Task: estimate the DFT-LDA result for AlGa4N2P2Sb in Imm2, #44 (remark: doubtful: it includes the strain energy of another functional's geometry).
Answer: mixing energy relative to Ga4AlP4Sb and Ga4AlN4Sb in the Imm2 structure 61.49 meV atom⁻¹